optB88-vdW//rev-vdW-DF2 predicts that the reaction HCOOH* → HCOO* + H* on Mo(110) precovered with 10.7 F per nm² (1.12 nm² cell) (remark: the same calculation in rev-vdW-DF2 missed its lab check on clean surfaces' barriers; the layer has a lower arrangement that the search missed; the barrier may be too high, as the path starts above the reactants' lowest state; any barrier to entering the layer is left out) has an E<sub>a</sub>,app (from the gas-phase reactant) of -0.62 eV.
PBEsol predicts that Hf<sub>0.25</sub>Zr<sub>0.75</sub>O<sub>2</sub> in the antipolar orthorhombic Pbca structure with a non-compensated O vacancy content of 3.12% (per O site) (stress-free, one quasi-random Zr24Hf8O62 cell) (remark: not checked against measurements) has a min(a<sub>pc</sub>, b<sub>pc</sub>, c<sub>pc</sub>) of 5.015 angstrom, a middle pseudocubic lattice parameter of 5.045 angstrom and a length of the longest pseudocubic cell edge of 5.241 angstrom.
B2GP-PLYP-D3(BJ)//ωB97X-D3(BJ) predicts that the gas-phase dissociation Mg(NH2)(NEt2) → Mg(NEt2) + NH2 (remark: not checked against measurements) has a 0 K bond dissociation energy of 3.60 eV.
transition-state theory on optB88-vdW//r2SCAN+rVV10 predicts that the reaction MoCl5 → MoCl4* + Cl* at a full inhibitor layer of (dimethylamino)trimethylsilane (bound by SiMe3(NMe2) + H* → SiC3H9* + C2H7N; 3.9 per nm²), less one molecule per cell, on a-Ta<sub>2</sub>O<sub>5</sub> with an OH site density of 4.7 sites/nm² (1.27 nm² cell, gas at 10 Pa) (remark: not checked against measurements; a higher saddle may lie on the way; a product has no bond to the surface, and might desorb; an unconfirmed saddle; one patch of a glass that a learned potential made; the product can fall back, so it assumes a further step that takes 1 s; the slab has a lower form; with estimated vibrations) has a common logarithm of the net per-site reaction rate in s⁻¹ at 250 °C, competition from other reactions ignored of -2.5, a common logarithm of the net per-site reaction rate in s⁻¹ at 400 °C, competition from other reactions ignored of -4.7 and a common logarithm of the net per-site reaction rate in s⁻¹ at 550 °C, competition from other reactions ignored of -6.2.
scalar-relativistic Hartree-Fock predicts that the isolated neutral Ru–Rh diatomic system (lowest electronic state found, head-on collision, by centre-of-mass energy) (remark: not checked against measurements) has a classical turning point at 3000 eV of 0.4913 angstrom.
r2SCAN+rVV10 gives monoclinic ZrO<sub>2</sub> (space group P21/c) with 6.25% Ge on the cation sublattice, the dopants stacked plane by plane in adjacent cation planes perpendicular to the c axis of the polar phase (stress-free, Zr30Ge2O64 cell) a mean Born effective charge on Ge atoms of 4.45 e, a mean Born effective charge on Zr atoms of 5.29 e and a mean Born effective charge on O atoms of -2.62 e.
B2GP-PLYP-D3(BJ)//ωB97X-D3(BJ) predicts that the gas-phase dissociative electron attachment e⁻ + MoCl3(NMe2) → MoCl2(NMe2) + Cl⁻ (remark: not checked against measurements) has a minimum energy thermochemically required for the reaction at 0 K of 0.01 eV.
harmonic transition-state theory on rev-vdW-DF2 predicts that the elementary step C<sub>2</sub>H<sub>5</sub>* + O* → C<sub>2</sub>H<sub>4</sub>* + OH* on Pt(111) (remark: this method missed its lab check on barriers) has a log10 of the forward rate constant in s⁻¹ at 200 °C, per site at unit coverages of 0.7, a log10 of the forward rate constant in s⁻¹ at 300 °C, per site at unit coverages of 2.7, a log10 of the forward rate constant in s⁻¹ at 400 °C, per site at unit coverages of 4.1 and a log10 of the reverse rate coefficient in s⁻¹ per surface site at 300 °C, for unit coverages of the reacting species of 1.1.
ωB97M-V//ωB97X-D3(BJ) gives the AlH⁺ + O dissociation pathway of isolated Al(O)H⁺ (remark: not checked against measurements) a 0 K dissociation energy of 3.64 eV.
r2SCAN+rVV10 gives the removal of one surface atom as CH(g) on initially bare diamond(100), with symmetric dimers (2×1), after adsorbing 4.0 H per nm² (1.01 nm² cell) (remark: not checked against measurements; an upper bound; its electronic state is in doubt; r2SCAN+rVV10's magnetism here may be an artefact) an energy of removal at the most favourable site found, using surface ligands where any are needed of 10.19 eV.
r2SCAN predicts that CaRu<sub>2</sub>Ge<sub>2</sub> (No. 139) (r2SCAN structure) has a ballistic conductance per unit area across the (001) plane of 0.189 ×10¹⁵ S/m², a ballistic conductance per unit area across the (100) plane of 0.351 ×10¹⁵ S/m², a ballistic conductance per unit area across the (110) plane of 0.343 ×10¹⁵ S/m², a ballistic conductance per unit area across the (101) plane of 0.343 ×10¹⁵ S/m² and a ballistic conductance per unit area across the (111) plane of 0.340 ×10¹⁵ S/m².
HSE06 predicts that CaAuAl (No. 62) (r2SCAN structure, axes b < a < c) has a ballistic conductance per unit area across the (001) plane of 0.360 ×10¹⁵ S/m², a ballistic conductance per unit area across the (100) plane of 0.305 ×10¹⁵ S/m², a ballistic conductance per unit area across the (010) plane of 0.403 ×10¹⁵ S/m², a ballistic conductance per unit area across the (110) plane of 0.387 ×10¹⁵ S/m², a ballistic conductance per unit area across the (101) plane of 0.345 ×10¹⁵ S/m² and a ballistic conductance per unit area across the (011) plane of 0.413 ×10¹⁵ S/m².
r2SCAN+rVV10 gives the reaction Si-F + HCl → Si-Cl + HF of one molecule with one Si-F bond in F-doped silicon oxide (SiOF) with 7 at.% F (amorphous Si<sub>36</sub>F<sub>8</sub>O<sub>68</sub> model) (at one 1.58 Å bond picked for a low product, with the attacked Si bonded to 1 F and 3 O, and the leaving F to 1 Si) (remark: barely checked against measurements; the glass is a bond-switching model; probably about 0.2 eV too low, to judge by coupled cluster on molecules) a ΔE‡ (relative to the separated gas molecule and glass) of 1.47 eV and an activation energy E<sub>a</sub> from the lowest-energy pre-reaction state at the bond of 1.86 eV.
r2SCAN-D4//ωB97X-D3(BJ) gives gaseous Me2S (name: dimethyl sulfide) a first adiabatic ionization energy of 8.38 eV.
r2SCAN predicts that the N interstitial (N<sub>i</sub>) in zincblende zinc(II) selenide (No. 216) has a Q<sub>Bader</sub>(N), q = +1 of -1.00 e, a Q<sub>Bader</sub>(N), q = 0 of -1.04 e and a Q<sub>Bader</sub>(N), q = -1 of -1.28 e.
B2GP-PLYP-D3(BJ)//ωB97X-D3(BJ) gives the gas-phase ion-pair formation e⁻ + AlMe2(nPr) → AlMe(nPr)⁺ + CH3⁻ + e⁻ (remark: not checked against measurements) a minimum energy thermochemically required for the reaction at 0 K of 9.40 eV.